Simulation summary

crystal  case  method  remark  result
N-vacancy–2H complex near the interface of a Si3N4 overlayer on the polar GaN faces  1.4 Å into the GaN from interface 1, the Ga face, (0001), of GaN against Si3N4  HISS  one site in one model; its depth differs with its charge; the same calculation in HSE06 missed its lab check  ε(+1/-1) − E_VBM, GaN 3.92 eV
S on N's site with added H near the interface of SiO2 on the polar faces of GaN  3.9 Å into the GaN from interface 1, the Ga face, (0001), of GaN against SiO2  r2SCAN meta-GGA  one site in one model; one charge is only metastable; the same calculation in HSE06 missed its lab check  ε(+2/+1) − E_VBM, GaN 2.65 eV
Ga vacancy near the interface between Al2SiO5 and GaN(0001)  6.1 Å into the GaN from interface 1, the Ga face, (0001), of GaN against Al2SiO5, at a site bonded to 4 N  TASK  one site in one model; the same calculation in HSE06 missed its lab check  ε(0/-1) − E_VBM, GaN 0.93 eV; ε(-1/-2) − E_VBM, GaN 1.34 eV; ε(-2/-3) − E_VBM, GaN 1.77 eV
Ga vacancy near the interface between HfO2 and GaN(0001)  4.2 Å into the GaN from interface 2, the N face, (000-1), of GaN against HfO2, at a site bonded to 4 N  HISS  one site in one model; the defect moves or rebonds away from this site; includes a wider rearrangement of the stack; the same calculation in HSE06 missed its lab check  ε(+3/-1) − E_VBM, GaN 1.65 eV
N vacancy with added H and F near the interface of Al2O3 on GaN(0001)  1.5 Å into the GaN from interface 1, the Ga face, (0001), of GaN against Al2O3  r2SCAN meta-GGA  one site in one model; one charge is only metastable; includes a wider rearrangement of the stack; an unsure charge correction; the same calculation in HSE06 missed its lab check  ε(-1/-3) − E_VBM, GaN 3.11 eV; ε(-2/-3) − E_VBM, GaN 3.12 eV
V_Al near the Al0.25Ga0.75N/GaN(0001) interface, with the Al0.25Ga0.75N pseudomorphic  1.0 Å into the Al0.25Ga0.75N from interface 2, the N face, (000-1), of GaN against Al0.25Ga0.75N, at a site bonded to 4 N  r2SCAN meta-GGA  one site in one model; a metastable level in HSE06; a broken-symmetry spin state; the same calculation in HSE06 missed its lab check  ε(+1/0) − E_VBM, GaN 0.01 eV